{"formula": "InBPAs", "sg": "P3m1", "xc": "LDA", "lowest q = 0 optical phonon frequency ν_opt (minus sign if imaginary) [cm-1]": 63.55}
{"formula": "InAl2BP4", "sg": "Amm2", "xc": "PET-MAD-S 1.6 (machine-learned potential)", "atomic volume [Å3/atom]": 19.4}